Calculated properties

formula, space group, case, method, remark, defect formation enthalpy ΔHf [eV]
monoclinic Ge₅Si, "Cm, #8", "V_{Ge}× (next to 3 Ge and 1 Si), 30-atom cell, Si-rich", LDA, doubtful: it includes the strain energy of another functional's geometry, 3.17